First-principles data

Ga2AsN in #26; HSE06 (remark: doubtful: it includes the strain energy of another functional's geometry); energy of mixing from GaN and GaAs in the P63mc structure 246.5 meV/atom